DFT results

crystal	symmetry	system	functional	remark	calculated band gap E_g [eV]
AlB₄As₅	R3m	-	MGGAC	-	0.64
CdHg₂Zn₂S₅	R3m	using the MgHg₂Zn₂S₅ cell parameters	HSE06	-	1.56
Nb₄Au	I4/m	-	HSE06	-	0.00
HfNiCuIn	F-43m	-3% (001) biaxial strain, out-of-plane dimension fixed	HSE06	-	0.00
ZnGa₂SeS₃	Cm	-	HISS	-	3.17
ZnHgGe₂O₆	R3	-	PBEsol	-	0.63
Ba₂MnZn₂As₂O₂	I4/mmm	+1% (001) biaxial strain, out-of-plane dimension fixed	HSE06	-	0.00
MgTiCuPt	I-4m2	using the MgTiIrPt cell parameters	r2SCAN	-	0.00
GaAl3As2Sb2	P-4m2	on the lattice of GaAl3P2Sb2	PBEsol	-	0.79
PbCdSnS3	P3m1	+1.5% biaxial strain in the (0001) plane, other dimensions held	LDA	-	0.28
Ir₂Co₅NiGe₄	Fmm2	-	HSE06	doubtful: the cell isn't fully relaxed	0.00
BaAgGaGe2	I-4m2	-	HSE06	-	0.00
ZrNiCu4	F-43m	-	r2SCAN-L	-	0.00
Hf3Nb3Au2	R32	-	HSE06	-	0.00
Rb₂PbBrI₃	Immm	-	HSE06	-	2.43
Pb2CdSnTe4	P4mm	-0.8% biaxial strain in the (110) plane	LDA	-	0.00